With r²SCAN, we obtain for an O atom (bonded to 3 In and 1 Zn at 1.91 to 2.41 Å) in reduced-density amorphous InGaZnO4 (ρ = 5.24 g cm⁻³) (defect-free quenched configuration #3) (remark: such values missed their lab check; a learned potential made the glass) a ¹⁷O C_Q of 2.59 MHz and a quadrupolar asymmetry of 0.73.